crystal & symmetry & system & functional & softest optical mode frequency at q = 0 (negative if unstable) [cm⁻¹] \\
\hline
AlB2-type VB2 & #191 & - & r2SCAN & 478.2 \\
C2N4O4S3 & C2/c & at 4.5 GPa & HSE06+D3(BJ) & 60.23 \\
monoclinic ordered Hf0.5Ti0.5RuN & #6 & - & SevenNet-l3i5 (machine-learned potential) & 85.12 \\
KCaSbBr2Cl4 & C2 & - & PBEsol & 28.64 \\
tetragonal Fe4VHf3 & #123 & - & PBEsol & 54.11 \\
monoclinic PtTeSe4 & #12 & - & rVV10 & 67.25 \\
CH6F6N3As & R-3m & - & rVV10 & 49.57 \\
orthorhombic Fe3MnP4 & #25 & - & LDA & -167.0 \\
NbS2 & - & sheet & rVV10 & 194.9 \\
MoV2N & P4/nmm & - & PET-OMat-S (machine-learned potential) & 86.29 \\
tetragonal IrPdSi2 & #99 & - & MACE-MPA-0 (machine-learned potential) & 94.78 \\
orthorhombic InIrCa & #62 & - & PBEsol & 53.88 \\
monoclinic C5H8NO3PS & #14 & under 1.5 GPa & r²SCAN+D3(BJ) & 60.68 \\
tetragonal Zn2Au5Mg & #139 & - & PBEsol & 60.82 \\
tetragonal AuRbCs4O2Te & #123 & - & PBEsol & 26.16 \\
Nb4Ru3PtSi8 & I-42m & - & PET-OMat-S (machine-learned potential) & 31.20 \\